formation of Ir(CH₂CHCH₂)(SiH₂Cl)Cl(CO)₃ from Ir(CH₂CHCH₂)(CO)₃ and SiH₂Cl₂ by gas-phase oxidative addition by ωB97M-V//ωB97X-D3(BJ) (remark: this method missed its lab check on activation energies) → ΔH‡ (298 K, singlet path, vs. separated reactants) 111.9 kJ/mol
gas-phase reaction SiH3(GeH3) → SiH2 + GeH4 by ωB97M(2)//ωB97M-V (remark: the same calculation in ωB97M-V missed its lab check; the saddle lies below the separated products) → ΔH^‡(298 K), single step 206.8 kJ/mol
gas-phase reaction GeH3(OtBu) → GeH2 + tBuOH by r2SCAN-D4//PBE0-D3(BJ) (remark: not checked against measurements) → ΔH^‡(298 K), single step 212.6 kJ/mol
gas-phase reaction SiHMe(OEt)2 → SiHMe(OH)(OEt) + C2H4 by PBE0-D3(BJ) (remark: not checked against measurements) → ΔH^‡(298 K), single step 258.0 kJ/mol, activation entropy ΔS‡ at T = 298 K and p = 1 bar for a single step 2 J/(mol K)
reaction of BBr₃ with N₂H₄ to form BBr₂NHNH₂ and HBr in the gas phase by ωB97M-V//ωB97X-D3(BJ) (remark: this method missed its lab check on activation energies) → ΔH‡ (298 K, singlet path, vs. separated reactants) -19.9 kJ/mol
gas-phase reaction SiMe2(OMe)2 + HF → SiMe2F(OMe) + MeOH by ωB97M-V//PBE0-D3(BJ) (remark: not checked against measurements; the barrier from the reactants' complex may be much higher) → one-step enthalpic barrier at 298 K, measured from the isolated reactants 50.5 kJ/mol, one-step Gibbs free energy barrier at 298 K and 1 bar relative to the separated reactants 97 kJ/mol, one-step Gibbs free energy barrier at 500 K and 1 bar relative to the separated reactants 128 kJ/mol, one-step Gibbs free energy barrier at 700 K and 1 bar relative to the separated reactants 159 kJ/mol
the gas-phase oxidative addition Ir(MeCp) + H2O → IrH(MeCp)(OH) by r2SCAN-D4//ωB97X-D3(BJ) (remark: the same calculation in ωB97M-V missed its lab check on activation energies; strong spin-orbit coupling is left out) → 298 K activation enthalpy for the triplet channel measured from the separated-reactant asymptote -59.4 kJ/mol
the gas-phase reaction Cd(OiPr)2 → Cd(OH)(OiPr) + propene by PBE0-D3(BJ) (remark: not checked against measurements) → ΔH^‡(298 K), single step 236.7 kJ/mol, activation entropy ΔS‡ at T = 298 K and p = 1 bar for a single step 14 J/(mol K)